{"compound": "(100) HfNi₇As₂ surface", "space_group": "I4/mmm", "system": "3.7 Å slab", "method": "r²SCAN", "average nearest-neighbor distance [Å]": 2.326, "film thickness (nucleus to nucleus) [Å]": 2.778, "smallest interatomic separation [Å]": 2.255}
{"compound": "Pb6Se5Te", "space_group": "P-3m1", "system": "Na substituting for Pb (site 1 of 3), 1 in 18", "method": "r²SCAN", "lattice parameter along the a axis [Å]": 4.384, "c [Å]": 21.62, "avg. dopant–NN distance (6 neighbors) [Å]": 3.086, "relative variation of the volume per atom [%]": -1.238}
{"compound": "Hf₂WSi₃C₆", "space_group": "P3m1", "system": "neutral C-on-Si antisite defect (site 2 of 3), simulation box of 36 atoms", "method": "r²SCAN", "electronic DOS in a window of about ±0.4 eV centered on the Fermi energy [states/eV per atom]": 0.190}
{"compound": "VPd", "space_group": "P4/nmm", "method": "r²SCAN", "atomic volume [A^3/atom]": 14.1}
{"compound": "Mg₂CuNiGe₂", "system": "(010) film, t_film ≈ 12 Å, surface ∥ parent {001}_tet, In replacing the outermost Mg", "method": "LDA", "remark": "doubtful", "electronic DOS in a window of about ±0.2 eV centered on the Fermi energy [states/eV per atom]": 0.564}
{"compound": "Zn₃Al", "space_group": "P4/mmm", "system": "Cu at the Zn position (next to 4 Al and 8 Zn), 1 out of 24", "method": "PBEsol", "electronic DOS in a window of about ±0.4 eV centered on the Fermi energy [states/eV per atom]": 0.294}
{"compound": "Ga₆Al₂N₃As₅", "space_group": "P1", "system": "P at the N position (site 2 of 3), 1 out of 6", "method": "HISS", "calculated energy gap between occupied and unoccupied states [eV]": 0.040}
{"compound": "Mg2Au3Ag2Hg2", "space_group": "Cm", "method": "MACE-MPA-0 (machine-learned potential)", "G_Hill [GPa]": 18.84, "Hill-averaged Young's modulus [GPa]": 52.25, "highest zone-center phonon frequency of the computed cell [1/cm]": 193.1, "ν_H": 0.387, "v_L (polycrystal) [km s⁻¹]": 2.882, "transverse wave speed c_T in a polycrystalline solid [km s⁻¹]": 1.239}